| crystal | space group | theory | theoretical min. direct gap [eV] |
|---|---|---|---|
| Na₉PTe₃ | Pm3̄m | DD-RSH-CAM | 1.832 |